Computed values

At the LAK level, SrSi2-type barium disilicide ((001) in-plane biaxial strain of +2.4%, no out-of-plane cell relaxation) shows a computed band gap of 0.3 eV. Experiment gives unstrained BaSi2 (orthorhombic) a band gap of 1.3 eV (polycrystal, resistivity vs temperature).

According to GGA-PBEsol, B2 In2 Ru3 [Cmmm] has an elastic Debye temperature of 368.4 K.

According to HSE, BaCdAsF [P4/nmm] (-0.75% uniaxial strain along [001]) has an electron effective mass of 0.25 electron masses.

At the GGA-PBEsol level, ordered LaP0.8Sb0.2 [C2/m] ((001) in-plane biaxial strain of +1%, no out-of-plane cell relaxation) shows a mean distance to the nearest neighbour of 2.992 Å, a shortest distance from Sb to its first shell of neighbours of 3.145 Å and a longest distance from Sb to its first shell of neighbours of 3.188 Å.